Computed values

[r2SCAN with HSE06 band edges] orthorhombic yttrium bismuth oxide (YBiO3) (Pnma), lead on the bismuth site, in the growth that favours it most: E_f(q = +1, EF = E_VBM) = -0.01 eV
[r2SCAN with HSE06 band edges] orthorhombic indium tin oxide (In2SnO5) (Cmcm), tin vacancy, in the growth that favours it most: E_f(q = +4, EF = E_VBM) = 3.52 eV, E_f(q = +2, EF = E_VBM) = 4.31 eV
[r2SCAN with HSE06 band edges] Ca2HfZrO6 (P21/c), Zr on Hf's site, in the growth that favours it most (remark: further charges may be stable): E_f(q = 0, EF = E_VBM) = 0.00 eV, E_f(q = -1, EF = E_VBM) = 6.04 eV
[r2SCAN with HSE06 band edges] triclinic Ca5Ge3O11 (P-1), antimony on the germanium site, site 2i at 0.21 0.21 0.02, in the growth that favours it most: E_f(q = +1, EF = E_VBM) = -1.81 eV, E_f(q = 0, EF = E_VBM) = 1.75 eV, E_f(q = -1, EF = E_VBM) = 4.52 eV
[r2SCAN with HSE06 band edges] cassiterite (stannic oxide), chromium on the tin site, in the growth that favours it most: E_f(q = +2, EF = E_VBM) = -0.44 eV, E_f(q = +1, EF = E_VBM) = -0.25 eV, E_f(q = 0, EF = E_VBM) = 0.92 eV
[r2SCAN with HSE06 band edges] tetragonal strontium magnesium titanium nitride (SrMg3TiN4) (I4_1/a), oxygen on the nitrogen site, site 16f at 0.08 0.08 0.94, in the growth that favours it most (remark: further charges may be stable): E_f(q = 0, EF = E_VBM) = 1.30 eV
[r2SCAN with HSE06 band edges] orthorhombic barium strontium oxide (Ba2SrO3) (Immm), lanthanum on the barium site, in the growth that favours it most (remark: further charges may be stable): E_f(q = +1, EF = E_VBM) = -3.28 eV, E_f(q = 0, EF = E_VBM) = 0.26 eV
[r2SCAN with HSE06 band edges] monoclinic bismuth palladium zirconium oxide (Bi2PdZrO6) (C2), thulium on the bismuth site, in the growth that favours it most: E_f(q = 0, EF = E_VBM) = 0.42 eV
[r2SCAN with HSE06 band edges] tetragonal strontium tungstate (P4/nbm), nitrogen on the oxygen site, in the growth that favours it most (remark: further charges may be stable): E_f(q = +1, EF = E_VBM) = 0.33 eV
[r2SCAN with HSE06 band edges] grossular (Ca3Al2Si3O12), titanium on the aluminum site, in the growth that favours it most: E_f(q = 0, EF = E_VBM) = 0.14 eV
[r2SCAN with HSE06 band edges] hexagonal silver hafnium fluoride (Ag2HfF6) (P-62m), niobium on the hafnium site, in the growth that favours it most (remark: further charges may be stable): E_f(q = +1, EF = E_VBM) = -1.04 eV, E_f(q = 0, EF = E_VBM) = 2.43 eV, E_f(q = -1, EF = E_VBM) = 7.57 eV
[r2SCAN with HSE06 band edges] tetragonal BaSr2GaO4F (I4/mcm), nitrogen on the oxygen site, in the growth that favours it most: E_f(q = +1, EF = E_VBM) = 0.36 eV